Rh3IrYCa in R3m, no. 160
functional: HSE06
formation energy: -0.69 eV per atom

Al3P2As in I-4m2
functional: PET-OMAD-S+D3(BJ) (machine-learned potential)
formation energy: -0.46 eV per atom

Cd3Be3S5Se in P3m1, no. 156
functional: r²SCAN
formation energy: -0.85 eV per atom

Li2NaBN2 in I4/mmm, no. 139
functional: RPA@r²SCAN
formation energy: -0.84 eV per atom

In2B3As2Sb3 in R3m, no. 160
functional: r²SCAN+SOC
formation energy: 0.23 eV per atom

Zn4MgSe3Te2 in R3m, no. 160
functional: HSE06
remark: doubtful: it includes the strain energy of another functional's geometry
formation energy: -0.80 eV per atom

ZnRh2Pt in Cmmm, no. 65
functional: RPA@r²SCAN
remark: doubtful: it includes the strain energy of another functional's geometry
formation energy: -0.23 eV per atom

Li3Fr2IBr4 in Cm, no. 8
functional: SOGGA
formation energy: -1.64 eV per atom

AuCu3Li4 in P4/mmm
functional: WC
remark: doubtful: it includes the strain energy of another functional's geometry
formation energy: -0.10 eV per atom

Y2B2O4SeS in Cm, no. 8
functional: SevenNet-0 (machine-learned potential)
formation energy: -2.54 eV per atom

Gd3MgO in Pm-3m, no. 221
functional: PBEsol
remark: not the ground state
formation energy: -1.23 eV per atom

A15 AlMo3 in Pm-3n, no. 223
functional: MS1
formation energy: -0.23 eV per atom